{"formula": "intermetallic MgTiPd14", "sg": "P4/mmm, No. 123", "xc": "DFT-r2SCAN", "electronic DOS in a window of about ±0.4 eV centered on the Fermi energy [states/eV per atom]": 0.993}
{"formula": "intermetallic WPd2Ag", "sg": "P4/mmm, No. 123", "case": "neutral Ag vacancy (V(Ag)), 32 atoms per supercell", "xc": "v2-sregTM", "electronic DOS in a window of about ±0.4 eV centered on the Fermi energy [states/eV per atom]": 0.584}